First-principles data

The band of the skeletal bend at N bonded to two C and Si (mixed with the rock of CH3 bonded to C; one mode per cell) at the reacting site after the step O-SiMe3* + SiH2(NEt2)2 → O-SiH2(NEt2)* + SiMe3(NEt2) (earlier: SiMe3(NMe2) binds at O-H and loses NMe2 as HNMe2) on hydroxylated α-cristobalite SiO2(101) (single silanols, 4.9 OH/nm²) (1.6 nm² per periodic cell) was studied in r2SCAN+rVV10 (remark: such values missed their lab check in r2SCAN+rVV10; the product may have lower forms; less sure, as it couples to atoms that were held), where its harmonic wavenumber equals 500 cm-1 and its harmonic wavenumber with D in place of H equals 432 cm-1. The band of the Ga-O stretch of OH bonded to Ga (one mode per cell) at the reacting site before the step O-SiH2(NEt2)* + H2O → O-SiH2(OH)* + HNEt2 (earlier: SiH2(NEt2)2 binds at O-H and loses NEt2 as HNEt2) on amorphous InGaZnO4 surface with 6.9 OH groups per nm² (1.2 nm² per periodic cell) was studied in rev-vdW-DF2 (remark: such values missed their lab check in r2SCAN+rVV10; one small patch, and a learned potential made the glass), where its harmonic wavenumber equals 584 cm-1. Within DFT-PBEsol, the band of the skeletal bend at Mo bonded to three Cl and three O (mixed with the skeletal bend at Hf bonded to Cl and six O; one mode per cell) at the reacting site after the step O-H* + MoOCl4 → O-MoOCl3* + HCl on hydroxylated (-111) surface of monoclinic HfO2 with 2.3 terminal OH/nm² and 2.3 bridging OH/nm² (1.3 nm² per periodic cell) (remark: such values missed their lab check in r2SCAN+rVV10; other bonds also changed, which the equation doesn't show; the product may have lower forms) is found to have a harmonic wavenumber of 360 cm-1.